crystal; space group; system; theory; electron effective mass m* [mₑ]
W2MoSe6; P-6m2; -; SCAN; 0.56
tetragonal LiSr₂AgO₄; P4/mmm; -; WC; 0.99
rhombohedral PbZrO₃; R3̄; +1.5% uniaxial strain along [0001], other dimensions held; r2SCAN; 0.95
HgGa4As4S; R3m; -1.2% biaxial strain in the (10-10) plane; r2SCAN; 0.06
trigonal ordered Mg₀.₅Hg₀.₅S; P3m1; at 2 GPa; PBEsol; 0.12
rhombohedral ordered Hg₀.₂₅Mg₀.₇₅S₀.₂₅Te₀.₇₅; R3m; -; r2SCAN; 0.13
Ba4AgAuO6; Cmcm; at 20 GPa; PBEsol; 0.76
triclinic C₂₂H₁₂S₄; P1̄; at 2 GPa; HSE06+D3; 2.90